Computed values

Calculations on the first intermediate in the aqueous cleavage of the Si-C bond of SiH-CH2 at a corner of the cage Si4(CH2)6, whose other corners bear H (a cluster model of SiC) by acid hydrolysis with H3O⁺ (3 further explicit waters, etchant at 1 mol/L, dissociative path; at this point: with the bond whole) with B3LYP-D4/C-PCM yield a Si–C(leaving group) distance of 1.993 Å.
With ωB97X-D3(BJ), we obtain for the transition state of the gas-phase ligand exchange SiH2(CH3)(N(CH3)2) + SiH4 → SiH3N(CH3)2 + SiH3CH3 (singlet pathway) a forming Si–C bond length of 2.15 Å and a Si–C Mayer bond order (forming bond) of 0.57.